{"compound": "Mg4Cu", "space_group": "No. 12", "method": "r²SCAN", "formation energy per atom [eV/atom]": 0.00}
{"compound": "Y(CO3)F", "space_group": "P-62c", "method": "HSE", "formation energy per atom [eV/atom]": -2.80}
{"compound": "Pa3Pd7P4", "space_group": "C2/m", "method": "r²SCAN", "formation energy per atom [eV/atom]": -0.89}
{"compound": "YAsO3", "space_group": "Pnma", "method": "HSE", "formation energy per atom [eV/atom]": -2.46}
{"compound": "Cd3ZnO4", "space_group": "No. 31", "method": "HSE", "formation energy per atom [eV/atom]": -1.14}
{"compound": "MgPa3O8", "space_group": "Pm-3m", "method": "HSE", "formation energy per atom [eV/atom]": -3.60}
{"compound": "Ga2SiTe", "space_group": "No. 122", "method": "optB86b-vdW", "formation energy per atom [eV/atom]": -0.12}
{"compound": "Al3BC", "space_group": "No. 194", "method": "HSE", "formation energy per atom [eV/atom]": -0.17}
{"compound": "ZrPtSi", "space_group": "Pnma", "method": "GGA-PBEsol", "formation energy per atom [eV/atom]": -1.24}
{"compound": "HoBiSe3", "space_group": "No. 62", "method": "r2SCAN+rVV10", "formation energy per atom [eV/atom]": -1.25}
{"compound": "Sr3Ag2Sn3", "space_group": "No. 63", "method": "r2SCAN+rVV10", "formation energy per atom [eV/atom]": -0.61}
{"compound": "Zr42Ru14O14N", "space_group": "No. 1", "system": "without spin polarization", "method": "r²SCAN", "formation energy per atom [eV/atom]": -1.44}